We ran HSE06 hybrid DFT on Co_Zr in monoclinic ZrO2 (charge -1, spin 2, about C1 symmetry, nucleus: O with 1 Co at 1.95 Å and 2 Zr at 2.08 to 2.14 Å, 1.95 Å from the atom with the most spin) and found that its smallest-magnitude principal value of the ¹⁷O hyperfine tensor is -10.1 MHz, its oxygen-17 hyperfine interaction tensor eigenvalue with the middle absolute value is -17.5 MHz, its oxygen-17 hyperfine interaction tensor eigenvalue farthest from zero is -24.5 MHz and its core-polarization contribution to the ¹⁷O isotropic hyperfine coupling constant is 5.41 MHz. We ran PBEsol ΔSCF on r2SCAN+rVV10 geometries on a surface Si atom (bonded to Si and 2 Ge, and to O of the adsorbate; 2.7 Å below the adsorbate-free surface's top heavy atom) beside intact adsorbed O2 on Cl-terminated Si0.5Ge0.5(100)-(2×1) (one Cl per dimer atom) (coverage 0.82 per nm²) (remark: one random arrangement of the alloy; at best metastable, as a reacted form is lower; a bond of the surface opens) and found that its Si 2p3/2 core ionization energy (relative to the vacuum level of the surface with no adsorbate, calibrated using one experimental peak) is 105.84 eV and its Si 2p3/2 CLS relative to the substrate component is 0.47 eV. When the etch reaction AlF3(s) + 3 Hdmae(g) → Al(dmae)3(g) + 3 HF(g) (dmae = 2-dimethylaminoethoxide) of AlF3(s) (space group R-3c) is calculated with RPBE//r2SCAN+rVV10 (remark: only r2SCAN+rVV10 has a lab check's verdict), the energy of the overall reaction per atom removed is 2.77 eV. We ran r2SCAN+rVV10//rev-vdW-DF2 on the reaction WBr5(g) + 5 Zn(C2H5)2(g) → W(s) + 5 Zn(C2H5)Br(g) + 5 C2H4(g) + 5/2 H2(g) (remark: this method missed its lab check, putting depositions too far uphill) and found that its electronic energy of reaction is -0.07 eV, its ΔG_rxn (200 °C, each gas at 1 bar) is -5.03 eV, its ΔG_rxn (300 °C, each gas at 1 bar) is -5.90 eV and its ΔG_rxn (400 °C, each gas at 1 bar) is -6.78 eV. When the reaction O-H* + O-GaEt2* → (O)2GaEt* + C2H6 (later ligand exchange; following O-H* + GaEt3 → O-GaEt2* + C2H6; the grafted Ga is bonded to two O of the surface) on amorphous InGaZnO4 with 6.9×10¹⁴ OH/cm² (1.16 nm² cell) is calculated with ωB97M-V//r2SCAN+rVV10 (remark: not checked against measurements; includes a rearrangement after desorption; one patch of a glass that a learned potential made), the desorption energy E_des (gaseous product) is -0.80 eV. When the (N_P–Si_Ga) defect complex in zinc-blende GaP (in its lowest form at each charge) is calculated with HSE06 hybrid DFT (remark: a charge isn't stable at this strain; not checked against measurements), the change in defect formation energy at +1% strain under uniaxial stress along [110] for charge state 0, most favorable orientation is 69 meV. We ran r2SCAN+rVV10 on the reaction O-AlMeCl* + H2O2 → O-AlCl(OMe)* + H2O (oxidant's insertion; following O-H* + AlMe2Cl → O-AlMeCl* + CH4; the grafted Al is bonded to one O and one OH of the surface) on α-cristobalite SiO2(101) with 4.9 single silanols per nm² (1.63 nm² cell) and found that its ZPE(TS) − ZPE(adsorbed reactants) is -0.09 eV, its ΔE_ZPE of the TS, referenced to infinitely separated reactants is -0.01 eV, its zero-point energy correction to the adsorption energy before reaction is 0.08 eV and its vibrational zero-point energy of the separated products relative to the separated reactants is 0.03 eV. When the (Ga_Al–H_i) defect complex in alpha-Al2O3 (space group R-3c, no. 167) (charge 0, spin 1/2, about C3 symmetry, nucleus: Al with 6 O at 1.85 to 1.98 Å, 3.67 Å from the atom with the most spin, mean of 3 alike, the higher in isotropic coupling's size of 2 such) is calculated with HSE06 hybrid DFT (remark: this charge is never the stable one; the isotropic part lacks core polarization), the ²⁷Al isotropic hyperfine coupling constant is 4.88 MHz and the ²⁷Al dipolar hyperfine coupling b (A_∥ = a_iso + 2b) is 0.66 MHz. When a silicon vacancy with 3 added hydrogen atoms near the interface of Si4O5N2 on silicon(001) (1.0 Å into the Si from interface 1) is calculated with HSE06 hybrid DFT (remark: one site in one model; one charge is only metastable; this method missed its lab check), the thermodynamic charge-state transition energy (+2/+1) from the top of the silicon valence band is -0.97 eV. When the reaction I* + H* → HI(g) (recombinative desorption) at two neighbouring top atoms (Ge-I and Ge-H) on Ge(111) surface with all other surface sites capped by H (1.25 nm² cell) is calculated with HSE06-D3(BJ)//r2SCAN+rVV10 (remark: r2SCAN+rVV10 missed its lab check on barriers; no saddle was found), the forward activation energy is 2.86 eV. When the reaction Ta-N-H* + AlMe3 → Ta-N-AlMe2* + CH4 (next cycle's ligand exchange; following N-H* + TaCl5 → N-TaCl4* + HCl and then N-TaCl4* + NH3 → N-TaCl3(NH2)* + HCl and then N-TaCl3(NH2)* + NH3 → N-TaCl2(NH2)2* + HCl and then N-TaCl2(NH2)2* + NH3 → N-TaCl(NH2)3* + HCl and then N-TaCl(NH2)3* + NH3 → N-Ta(NH2)4* + HCl; the grafted Ta is bonded to one NH of the surface) on β-phase Si3N4(0001) at coverages of 6.0 NH2 nm⁻² and 6.0 NH nm⁻² (1.50 nm² cell) is calculated with r2SCAN+rVV10, the net change over the step in the simulation cell's out-of-plane dipole (positive outwards, initial surface to final surface, any gas-phase product removed) is -0.68 e Å. When lone calcium atom on a free-standing one-layer 1T-HfSe2 membrane with one missing Se atom in the top face (where it lands from above, in a periodic sheet of 47 atoms) is calculated with r2SCAN+rVV10 (remark: the spin state depends on the k-mesh), the E_HOMO − E_vac (atom side) is -4.26 eV and the absolute LUMO level on the vacuum scale, atom side is -4.16 eV. When acetic acid adsorbed on bare Si(111), with adatoms and rest atoms (2×2) (coverage 0.65 per nm², intact) is calculated with r2SCAN+rVV10 (remark: this method missed its lab check; at best metastable, as a reacted form is lower in r2SCAN+rVV10; a bond of the surface opens), the E_ad (negative values indicate attraction to the surface) is -1.09 eV. When the reaction Si-H + H2S → Si-SH + H2 of one molecule with one Si-H bond in amorphous H12Si108 (a-Si:H, 10 at.% H) (at one 1.5 Å bond picked as typical, with the attacked Si bonded to 1 H and 3 Si, and the leaving H to 1 Si, with the molecule beside it, before it reacts) is calculated with r2SCAN+rVV10 (remark: a learned potential made the glass; other bonds change too), the Bader effective charge of the Si being attacked is 0.65 e, the net atomic charge of the leaving H from Bader analysis is -0.62 e, the Bader charge of the molecule-derived S is -0.06 e and the Bader charge q(H) of the transferred atom is 0.03 e. We ran r2SCAN+rVV10 on the reaction HI(g) → I(surface) + 1/2 H2(g) on Ir(100) slab, initially bare, with I surface coverage of 13.6 atoms per square nanometre (1.18 nm² cell) (remark: this method missed its lab check; a rebuilt layer, which a real surface needn't reach) and found that its mean ΔE_rxn from zero up to this coverage is -1.23 eV. When B_i in ordered Mg0.5Zn0.5Se (space group P-4m2, no. 115) (an ordered alloy) is calculated with DD-RSH-CAM (remark: a lower state may be missing; this method missed its lab check), the E(3+/+) - E_VBM is 1.62 eV, the E_CBM - E(3+/+) is 2.13 eV, the E(+/0) - E_VBM is 2.66 eV, the E_CBM - E(+/0) is 1.09 eV, the E(0/−) - E_VBM is 2.99 eV and the E_CBM - E(0/−) is 0.76 eV. When As on Al's site near the interface of Al2O3 on cation-terminated In0.5Ga0.5As(001) (5.8 Å into the amorphous Al2O3 from interface 1, the upper cation-terminated (001) face of In0.5Ga0.5As against Al2O3, at a site bonded to 5 O) is calculated with HISS (remark: one site in one model; one charge is only metastable; includes a wider rearrangement of the stack; not converged with the cell's size; the same calculation in HSE06 missed its lab check), the E(+2/0) − E_V, with E_V of In0.5Ga0.5As is -0.07 eV and the E(+1/0) − E_V, with E_V of In0.5Ga0.5As is -1.32 eV. We ran HSE06 ΔSCF on r2SCAN+rVV10 geometries on a Cl atom (in Cl3Hf; bonded to Hf; accepting an H bond from O) of reacted HfCl4 (split into Cl3Hf (on O and Y) and Cl (on Y)) on bixbyite-phase Y2O3(111) after hydroxylation, with 3.1 OH/nm² in bridging positions (coverage 0.52 per nm²) (remark: its lab check passed, but had no case like this; other products may be lower) and found that its Cl 2p3/2 core ionization energy (relative to the vacuum level of the surface with no adsorbate, calibrated using one experimental peak) is 202.20 eV. We ran DD-RSH-CAM on Ni_Ge in ordered GeSe0.25S0.75 (space group P-1, no. 2) (an ordered alloy, on the 2i site with 3 S neighbours at a mean 2.44 Å) (remark: this method missed its lab check) and found that its stable dopant charge state q (the only one) is 0.00 e. We ran rev-vdW-DF2 on CH3OH on the (111) surface of rhodium precovered with 9.9 fluorine atoms per nm² (1.01 nm² cell) and found that its net Bader charge of the adsorbate is 0.25 e, its ΔWF on adsorption is -0.80 eV and its harmonic ν_max of the adsorbate is 3097 cm-1. We ran r2SCAN+rVV10 on a surface Cu atom (bonded to H and 8 Cu, and to Cl of the adsorbate; 0.1 Å above the adsorbate-free surface's top heavy atom) beside reacted HCl (split into Cl (on Cu) and H (on Cu)) on pristine copper (100) substrate (coverage 0.99 per nm²) (remark: other products may be lower) and found that its bonded Cu–H distance is 1.84 Å, its shortest Cu–Cu bond is 2.47 Å, its longest Cu–Cu bond is 2.60 Å and its Cu–Cl bond length to the adsorbate is 2.45 Å. We ran r2SCAN-D4/SMD//B3LYP-D4 on Si-O bond breaking by HF2⁻(aq) in SiO2 modeled as a SiF3-OSiH3 cluster (1 further explicit water, etchant at 1 mol/L, an alternative to the lowest path found, associative path) (remark: this method missed its lab check; rough, as a constrained structure stands in for a saddle; with so few waters the barrier may be far off) and found that its maximum Gibbs energy rise from the reactants or any minimum to a later transition state at 25 °C is 27.6 kJ mol⁻¹. When vanadium interstitial in amorphous Ru70Ta30 (relaxed from the largest voids, mean over sites) is calculated with r2SCAN meta-GGA (remark: this method missed its lab check; a learned potential made the glass; some hops end in hardly any well; single hops understate the barrier to diffusion), the smallest single-jump activation barrier is 1.57 eV. We ran HSE06 hybrid DFT on near-interface N vacancy in Al2O3/Al0.25Ga0.75N(0001) (1.5 Å into the Al0.25Ga0.75N from interface 1, the Ga face, (0001), of Al0.25Ga0.75N against Al2O3) (remark: one site in one model; a metastable level; the defect moves or rebonds away from this site; this method missed its lab check) and found that its E(+2/+1) − E_V, with E_V of Al0.25Ga0.75N is 1.57 eV. When the ligand transfer F* + SiCl(CH3)3 → Cl* + SiF(CH3)3, which hands Cl to a top Al atom (originally bonded to 4 F and 2 O) on amorphous AlOF (1.39 nm² cell) is calculated with RPBE//r2SCAN+rVV10 (remark: not checked against measurements; one site of one small amorphous model; the starting site has a lower form), the energy of the most stable bound state found, relative to the separated reactants is -0.73 eV and the ΔE_reaction, most strongly bound state found to noninteracting products is 0.82 eV. We ran HSE06 on r2SCAN geometries on an O atom (bonded to 3 In and 1 Zn; 3.05 Å from the defect) at an O vacancy holding one H (charge -1; as H on metal; the missing O was bonded to 3 In and 1 Zn; nearest metals Zn at 1.7 Å, In at 1.9 Å, In at 2.7 Å, Zn at 3.1 Å and In at 3.2 Å) in amorphous In-Ga-Zn oxide (In:Ga:Zn = 5:1:6) (remark: such values missed their lab check; a learned potential made the glass; metals trap two of the electrons, and in HSE06 such forms are almost never as stable as charge +1; the sign means little, as η is near 1) and found that its ¹⁷O QCC (C_Q) is -1.57 MHz. When a shorted capacitor of wurtzite GaN (0001) between SrO-ended SrNbO3(001) electrodes (8 cation planes thick, cubic perovskite SrNbO3 strained to fit the film, abrupt single-domain model) is calculated with r2SCAN+rVV10 (remark: the same calculation in HSE06 missed its lab check; an electrode reconstructed; carriers spilled into the film in r2SCAN+rVV10, so barriers and fields reflect a pinned band edge, not the interface; in GaN, electron barriers came out too high and hole barriers too low), the electron barrier height for polarization directed away from the interface is 2.24 eV, the electron injection barrier at the electrode to which the polarization points is -0.54 eV, the p-type Schottky barrier with polarisation pointing away from the interface is 0.07 eV and the Φ_p (P pointing toward the interface) is 2.85 eV. We ran harmonic transition-state theory on RPBE//rev-vdW-DF2 on the reaction Al(CH3)2Cl* → Al(CH3)2* + Cl* on Al-terminated γ-TiAl(110) precovered with 4.4 N(CH3)2 per nm² (1.37 nm² cell) (remark: the saddle has no imaginary mode on a rigid slab; the layer rearranges into a higher form than its reference, and a lower one may exist; may be too fast, as any rise to the separated fragments isn't counted) and found that its base-10 logarithm of the reaction probability per incident gas molecule at 300 °C, if not blocked by the layer is -25.7. When O_i in TaSi2 (space group P6222, no. 180) (another low site, O next to 2 Si and 2 Ta, 1.40 Å from the nearest ideal Si site) is calculated with r2SCAN meta-GGA (remark: not checked against measurements), the ZPE-uncorrected site energy measured from the r2SCAN-preferred oxygen site (2-fold coordinated by silicon) is 0.14 eV. We ran TASK on r2SCAN geometries on 4H-SiC (P63mc) with Be on 2.78% of the C sites (1.3×10²¹ cm⁻³) (periodic array of neutral dopants, site beside 4 Si (quasi-cubic), at the undoped r2SCAN lattice, site symmetry 3m, no spin-orbit coupling) (remark: not checked against measurements; another form is close in energy, and other methods may prefer it; the valence band edge is ill-defined) and found that its calculated mean position of the majority-spin Be p level in the band gap with respect to the valence band top is 0.52 eV, its calculated majority-spin Be p gap-level bottom above the VBM is 0.14 eV, its calculated top of the majority-spin Be p level in the gap above the valence band edge is 0.69 eV, its fractional occupation of the in-gap Be p level in the majority spin channel is 100 % and its share on Be of the majority-spin Be p level in the gap is 27 %. We ran HSE06 ΔSCF on r2SCAN+rVV10 geometries on a Zr atom (bonded to 4 Cl, and to 3 O of the surface) of intact adsorbed ZrCl4 on hydroxylated MgO(111) surface with 13.1 bridging OH groups per nm² (coverage 1.09 per nm²) (remark: not checked against measurements; less sure for a transition metal in a compound) and found that its Zr 3d5/2 chemical shift referenced to the zirconium atom bonded to 4 Cl in the free ZrCl4 molecule is -4.37 eV. We ran r2SCAN on HSE06 geometries on the (Sr_Hf–Ta_Hf) defect complex in monoclinic HfO2 (charge -2, spin 1/2, about C1 symmetry, nucleus: Sr with 7 O at 2.28 to 2.47 Å, part of the defect, 3.32 Å from the atom with the most spin) (remark: the isotropic part lacks core polarization) and found that its ⁸⁷Sr Fermi contact constant a is 0.15 MHz and its ⁸⁷Sr anisotropic hyperfine coupling b (A∥ = a + 2b) is -0.10 MHz.